crystal; system; theory; remark; net growth per cycle (GPC) of Ir at 100 °C [atoms/nm²]
thermal ALD of iridium films on Ir(211) from [Ir(acac)3] with consecutive O2 and H2 exposures; doses: 10 Pa for 2 s then 100 Pa for 10 s then 100 Pa for 10 s, with 5 s purges, acac: acetylacetonate; a mean-field microkinetic model on rev-vdW-DF2 (worse than guessing on published processes); "this model missed its lab check; every site acts as a step edge in the model; the model has no sink for the precursor's carbon, so any that stays limits growth; no growth of Ir; that may be false, as this functional puts deposition too far uphill"; 0.0064